Simulation summary

compound & symmetry & system & method & remark & result \\
\hline
CCHCH2CCCH2CH2CO* + O* → CCHCHCCCH2CH2CO* + OH* step on the (211) surface of Ir & - & - & harmonic transition-state theory on optB88-vdW//rev-vdW-DF2 & the same calculation in rev-vdW-DF2 missed its lab check on barriers & lg(kf/s⁻¹) at 200 °C, site-normalised, unit coverages -0.5; lg(kf/s⁻¹) at 300 °C, site-normalised, unit coverages 1.9; lg(kf/s⁻¹) at 400 °C, site-normalised, unit coverages 3.5; log10(k_rev/s⁻¹) at 300 °C, per site at unit coverages -1.8 \\
magnesium–potassium neutral-atom pair in isolation & - & lowest electronic state found, spin-unrestricted & scalar-relativistic r2SCAN & - & total spin squared ⟨S²⟩ at an interatomic distance of 0.125 Å 0.75; total spin squared ⟨S²⟩ at an interatomic distance of 0.15 Å 0.75; total spin squared ⟨S²⟩ at an interatomic distance of 0.2 Å 0.75; total spin squared ⟨S²⟩ at an interatomic distance of 0.25 Å 0.75; total spin squared ⟨S²⟩ at an interatomic distance of 0.3 Å 0.75; total spin squared ⟨S²⟩ at an interatomic distance of 0.35 Å 0.75 \\
α-silicon nitride & No. 159 & silicon-site palladium, on the 6c site with 4 N neighbours at a mean 1.74 Å & DD-RSH-CAM & less sure for a partly filled d or f shell & E(+/0) - E_VBM 1.14 eV; E_CBM - E(+/0) 6.11 eV; E(0/-) - E_VBM 2.34 eV; E_CBM - E(0/-) 4.91 eV; E(-/2-) - E_VBM 3.60 eV; E_CBM - E(-/2-) 3.65 eV \\
interstitial F in amorphous InGaZnO4 (cooled at 3 K/ps) & - & at a site where it rests at charge -1 as a fluoride ion, with F bonded to Ga at 1.93 Å, Zn at 2.12 Å, Zn at 2.23 Å, Fermi level at the conduction band minimum, against ½F2 & HSE06 & a learned potential made the glass; not checked against measurements; one site in one model & E_form, charge state -1 -2.83 eV \\
beryllium–neon neutral-atom pair in isolation & - & lowest electronic state found, relative to the separate atoms & scalar-relativistic ωB97M-V & not checked against measurements & pair potential V(r) at r = 0.6 Å 81.87 eV; pair potential V(r) at r = 0.7 Å 46.21 eV; pair potential V(r) at r = 0.8 Å 26.37 eV; pair potential V(r) at r = 0.9 Å 15.36 eV; pair potential V(r) at r = 1 Å 9.224 eV; pair potential V(r) at r = 1.1 Å 5.790 eV \\
Sb replacing Si at the (110) twin boundary in NiSi with the MnP structure & - & most stable site, one solute atom per 0.68 nm² & r2SCAN & - & shortest Sb–Ni interatomic distance involving the solute 2.42 Å; shortest Sb–Si interatomic distance involving the solute 2.76 Å; q_Bader of the Sb solute 0.31 e; antimony solute atomic volume from Voronoi analysis 14.2 Å^3 \\
zinc-blende GaAs & F-43m & interstitial Ru, in its lowest form at each charge & HSE06 & - & defect relaxation volume in charge state +2 at EF = E_VBM 6.4 Å^3; relaxation volume of the defect with charge +2, electron chemical potential at the CBM 43.9 Å^3; change in formation energy per unit tensile biaxial strain in the (001) plane for charge state +2 with the Fermi level at the valence band maximum -33 meV/%; ∂E_form/∂ε for [110] uniaxial loading with free lateral relaxation, tensile strain positive, charge +2, Fermi energy at the VBM -16 meV/% \\
SOCl2 adsorbed on silicon (100)-(2×1) terminated with one H per dimer atom & - & coverage 0.85 per nm², intact & r2SCAN+rVV10 & at best metastable, as a reacted form is lower in r2SCAN+rVV10 & adsorbate net charge from Bader analysis -0.05 e; vacuum energy level shift on adsorption -0.05 eV \\
non-crystalline SiO2 with 4.1 surface OH groups per square nanometer & - & reaction O-H* + Mo(cht)(CO)3 → O-Mo(CO)3(cht·H)* (Mo(cht)(CO)3 = tricarbonyl(cycloheptatriene)molybdenum) at a full inhibitor layer of butylphosphonic acid (bound by BuPO3H2 + OH* → PC4H10O3* + H2O; 3.4 per nm²), 1.45 nm² cell & r2SCAN+rVV10 & not checked against measurements; an unconfirmed saddle; one patch of a glass that a learned potential made; the slab has a lower form & apparent barrier (transition state vs. separated reactants) 2.10 eV; surface reaction barrier starting from the adsorbed state 2.86 eV; ETS(inhibited) − ETS(uninhibited), each at its best site 2.05 eV \\
180°-twisted PtSe2 bilayer shifted halfway from AbC AcB to AbC BaC stacking & - & under a vertical pressure of 4 GPa, sites lettered from the bottom, anions in capitals & r2SCAN+rVV10 & not checked against measurements & enthalpy relative to the AbC AcB stacking configuration 61.02 meV per unit cell; perpendicular distance between facing atomic planes of neighbouring layers 2.691 Å \\
gas-phase reaction CoCl(CO)4 → Co(CO)4 + Cl & - & - & PBE0-D3(BJ) & a ground state's spin is unsure & r(Co-Cl), leaving ligand, reactant geometry 2.244 Å; Wiberg-Mayer bond order to the leaving group (total) 0.46; relaxed force constant of the dissociating bond 181 N/m; Bader charge of the leaving ligand in the reactant -0.51 e; electronic bond dissociation energy without fragment relaxation 262 kJ mol⁻¹ \\
originally adsorbate-free Ge(100) with buckled dimer rows in p(2×2) order, with 0.8 HF nm⁻² added by adsorption & - & 1.28 nm² cell & r2SCAN+rVV10 & from a provisional projection & mean ICOHP per F-Ge bond, added F with 1 Ge neighbors -6.67 eV; avg. F-Ge bond order from ICOBI, added F on 1 Ge 0.66 \\
aqueous-phase Si–O bond scission in the SiO2 cluster model Si(OH)F2-OSiH3 by HO2⁻ without O–O cleavage in the anion & - & 3 further explicit waters, etchant at 1 mol/L, associative path & LC-ωPBE-D3(BJ)/SMD//B3LYP-D4 & this method missed its lab check & ΔG‡ at 25 °C (maximum rise in G from the reactants or any prior on- or off-path minimum) 82.2 kJ mol⁻¹; base-10 logarithm of the per-bond Eyring rate in s⁻¹ at 25 °C and an etchant concentration of 1 mol L⁻¹ -1.6 \\
organosilicate glass (SiCOH) with CH3/Si = 2/3 (Si27C18O45H54 model) & - & one Ne atom, at one cell's bottleneck, centred 1.91 Å from the nearest atom of the undisturbed glass, closest contact Ne to H 2.45 Å & r2SCAN+rVV10 & the glass is a bond-switching model; a lower path may be missing & site-to-site jump distance across the barrier 4.3 Å; max net atomic shift over the hop (glass atoms only) 0.2 Å; Em of that single hop from its higher-energy site (coarser settings) 0.08 eV; saddle-point energy of that single hop relative to its lower-energy endpoint (lower-precision settings) 0.11 eV \\
a free-standing (100) film of 6 cation layers cut from brookite (Pbca) TiO2 & - & indexed on a 9.2 × 5.4 × 5.1 Å cell, at +2% biaxial strain, bare & HSE06 on r2SCAN+rVV10 geometries & not checked against measurements & γ_surf (mean of both faces, relative to the equally strained crystal) 0.81 J/m2; absolute vacuum-level difference between the two surfaces 0.00 eV \\
Ru(0001)-(2×2) with 0.25 ML of O in hcp sites & - & Cl atom (bonded to Al, and to Ru of the surface) of intact adsorbed AlMe2Cl, coverage 0.99 per nm² & r2SCAN ΔSCF on r2SCAN+rVV10 geometries & not checked against measurements & core-level Cl 2p3/2 binding-energy shift (relative to Cl bonded to Al in gaseous AlMe2Cl, after adding the adsorbate-free surface's work function) -1.73 eV; initial-state part of the Cl 2p3/2 shift (relative to Cl bonded to Al in gaseous AlMe2Cl, after adding the adsorbate-free surface's work function) 1.07 eV; final-state (screening) part of the Cl 2p3/2 shift (relative to Cl bonded to Al in gaseous AlMe2Cl, after adding the adsorbate-free surface's work function) -2.80 eV \\
reaction MoH2Cp2* → MoH2(cyclo[CCHCHCHCH])(Cp)* + H* on Mo(110) precovered with 4.6 H per nm² & - & 1.75 nm² cell & harmonic transition-state theory on r2SCAN+rVV10//rev-vdW-DF2 & the same calculation in rev-vdW-DF2 missed its lab check on clean surfaces' barriers; may be too fast, as any rise to the separated fragments isn't counted & 200 °C forward rate constant, log10(k/s⁻¹) 4.6; 300 °C forward rate constant, log10(k/s⁻¹) 6.1; 400 °C forward rate constant, log10(k/s⁻¹) 7.2; common logarithm of the reaction probability per surface collision from the gas phase at 300 °C, layer blocking not included 0.0 \\
Mg in place of Ti paired with a vacancy of O at the 180° domain wall on (100) in tetragonal PbTiO3 & - & with a and b clamped to SrTiO3, charge 0, defect at (0.5, 0.5, 0.5) and (0.5, 0, 0.5) of the non-polar parent's cell, one defect per 65 Å² of wall & PBEsol on r2SCAN+rVV10 geometries & not checked against measurements & binding energy between defect and domain wall, Eb > 0 for attraction 0.439 eV; abs(ΔE) between the two domains 0.001 eV \\
InAs (F-43m) with O on 6.25% of the As sites (1.1×10²¹ cm⁻³) & - & periodic array of neutral dopants, at the undoped r2SCAN+rVV10 lattice, no spin-orbit coupling & r2SCAN & not checked against measurements & calculated host Eg without dopants 0.134 eV \\
platinum (Pt) & No. 225 & fluorine in an interstitial position, most stable site, F next to 4 Pt, F taken from HF with release of H2 & PBEsol on rescaled r2SCAN geometries & not checked against measurements; run without spin, though r2SCAN would give the crystal moments & solution energy E_sol excluding zero-point energy 5.65 eV; zero-point-corrected dissolution energy (zero-point term from r²SCAN) 5.59 eV \\
gaseous FeOCl2⁻ & - & sextet, anion of: dichlorooxoiron & ωB97X-D3(BJ) & - & zero-point energy 0.120 eV \\
fluorinated monoclinic ZrO2(-111), with 18.0 F per nm² & - & reaction ZrCl* + F* + HCl(g) → ZrCl2* + HF(g) at a top Zr atom (originally bonded to already come out onto the surface, 6.4 Å from its site, and has 6 F), in a rebuilt form of the surface, 1.33 nm² cell & rev-vdW-DF2//r2SCAN+rVV10 & not checked against measurements; the surface has many rebuilt forms, and lower ones may exist; the surface is metastable, as it has a lower form & ligand uptake energy (negative = exothermic) 0.27 eV \\
4H-SiC & P63mc & F on C's site next to N on C's site, 4H polytype, charge +1, spin 1/2, on the hexagonal site of C and the quasi-cubic site of C, about C1 symmetry, nucleus: N with 4 Si at 1.83 to 1.94 Å, part of the defect, 3.95 Å from the atom with the most spin & HSE06 & this charge is never the stable one & a_iso(¹⁴N) 0.11 MHz; ¹⁴N anisotropic hyperfine constant b (A∥ = a + 2b) 0.09 MHz; CQ(¹⁴N) -1.10 MHz; asymmetry parameter of the electric-field-gradient (EFG) tensor 0.62; Voronoi atomic spin population ρ 0.002 electrons; integrated p spin density inside the atomic PAW sphere 0.001 electrons \\
amorphous multicomponent oxide with In, Ga and Zn cations in a mole ratio of 2:2:1 & - & Zn atom (bonded to 4 O; 3.29 Å from the defect) at interstitial H (charge -1; as H on metal; nearest metals Ga at 1.6 Å, In at 2.5 Å, Zn at 3.3 Å, Zn at 3.3 Å and In at 3.3 Å) & LAK on r2SCAN geometries & such values missed their lab check; a learned potential made the glass; usually not the lowest form at this charge & C_Q(⁶⁷Zn) 28.6 MHz \\
NiLuC2 & No. 38 & - & r2SCAN & not checked against measurements; the lattice has imaginary phonons at 295 K in one or more functionals & area fraction of open FS sheets 100 % \\
amorphous MoO3, OH coverage 4.1 nm⁻² (native MoOx model) & - & reaction C2H5O* → C2H4 + OH* at a full inhibitor layer of ethanol (bound by EtOH + OH* → C2H5O* + H2O; 3.4 per nm²), 1.46 nm² cell & ωB97M-V//r2SCAN+rVV10 & r2SCAN+rVV10 missed its lab check on layers' densities and losses; one patch of a glass that a learned potential made & reaction energy with products at infinite separation 0.96 eV \\
non-crystalline Ta2O5 with 4.7 surface OH groups per square nanometer & - & inhibitor layer of ethanol (bound by EtOH + OH* → C2H5O* + H2O), 1.27 nm² cell & ωB97M-V//r2SCAN+rVV10 & r2SCAN+rVV10 missed its lab check on layers' densities and losses; one patch of a glass that a learned potential made; the slab has a lower form & stepwise reaction energy per added molecule for a coverage increase from 0 to 0.8 molecules/nm² -0.33 eV; stepwise reaction energy per added molecule for a coverage increase from 0.8 to 1.6 molecules/nm² -0.36 eV; stepwise reaction energy per added molecule for a coverage increase from 1.6 to 2.4 molecules/nm² -0.36 eV; stepwise reaction energy per added molecule for a coverage increase from 2.4 to 3.1 molecules/nm² -0.28 eV; stepwise reaction energy per added molecule for a coverage increase from 3.1 to 3.9 molecules/nm² -0.33 eV; stepwise reaction energy per added molecule for a coverage increase from 3.9 to 4.7 molecules/nm² 0.14 eV \\
[Ga(H2O)6]³⁺ + C2H3N4⁻ ⇌ [Ga(C2H4N4)(OH)(H2O)4]²⁺ + H2O in water & - & ligand, in any protonation state: 3-amino-1,2,4-triazole & r2SCAN-D4/SMD//B3LYP-D4 with 12 explicit outer waters & the same calculation in ωB97M-V/SMD missed its lab check; the method's mean absolute error on like measurements is 1.9 log units & binding constant expressed as log10 K at 25 °C 11.5 \\
H_i in a-In-Ga-Zn-O (In:Ga:Zn = 2:1:2) & - & 161-atom sample no. 4, Fermi level at the conduction band minimum, against ½H2 & r2SCAN & a learned potential made the glass; not checked against measurements; corrected for the glass's own relaxation & E_form (q = +1, most stable site) -1.61 eV \\
the gas-phase dissociative ionization e⁻ + OsO2F → OsOF⁺ + O + 2 e⁻ & - & - & ωB97M-V//ωB97X-D3(BJ) & not checked against measurements; a ground state's spin is unsure; spin-contaminated & thermochemical threshold Eth(0 K) 15.40 eV \\
pristine (100) surface of TiN & - & reaction BuCN → C5H8N* + H* (by C-H scission, on the surface's metal atoms; BuCN = pentanenitrile), 1.16 nm² cell & r2SCAN+rVV10 & - & dTS(C–H) of the bond cleaved in the reaction 1.64 Å; TS imaginary frequency (lower bound) 942 cm-1; zero-point energy of the transition state less that of the separated reactants -0.17 eV \\
GaCl⁺ + Cl + 2e⁻ channel in electron ionization of gaseous GaCl2 & - & - & B2GP-PLYP-D3(BJ)//ωB97X-D3(BJ) & not checked against measurements & thermochemical threshold Eth(0 K) 11.85 eV \\